DFT results

Q: What does DFT (r2SCAN) give for Nb2NiO6 (No. 136)?
A: The computed min. direct gap is 2.30 eV.
As measured, Nb2NiO6 (columbite-type orthorhombic, Pbcn) has a band gap of 2.2 eV.

Q: What does hybrid DFT (HSE06) give for Sb16Se21S3 (No. 2)?
A: The computed min. direct gap is 1.53 eV and the computed electronic band gap E_g with SOC included is 1.38 eV.

Q: What does hybrid DFT (HSE06) give for ZnTb2S4 (No. 62) (remark: 4f levels left out)?
A: The computed min. direct gap is 3.30 eV.

Task: estimate the DFT (r2SCAN) result for B10O9N4 (P-62m).
Answer: computed min. direct gap 5.09 eV

Q: What does hybrid DFT (HSE06) give for Ba3CdRu2O9 (P63/mmc)?
A: The computed min. direct gap is 2.80 eV.

Q: What does hybrid DFT (HSE06) give for AlScBa2O5 (No. 194)?
A: The computed min. direct gap is 3.74 eV, the mass density is 5.00 g/cc and the decomposition energy ΔE_d (compound minus competing phases) is -16 meV per atom.

Task: estimate the hybrid DFT (HSE06) result for In4Al2S9 (Cmc21).
Answer: computed min. direct gap 2.72 eV

Q: What does hybrid DFT (HSE06) give for Sn2Mg2AsP3 (No. 5)?
A: The computed min. direct gap is 1.92 eV and the computed electronic band gap E_g with SOC included is 1.89 eV.